Simulation summary

compound; space group; case; theory; density of states within about 0.4 eV of the Fermi energy [states/eV per atom]; spin polarization near E_F [%]; total spin magnetic moment of the cell [μB]; maximum local spin moment [μB]
tetragonal NbFeCo3Cu3; P-4m2; Zn_Co (next to 4 Co, 4 Cu and 4 Nb), 16.7% Zn substitution; GGA-PBEsol; 0.884; -29.69; 7.881; 2.717